{"compound": "Hf2NbSb", "space_group": "P4/mmm", "method": "r²SCAN", "theoretical E_gap [eV]": 0.0}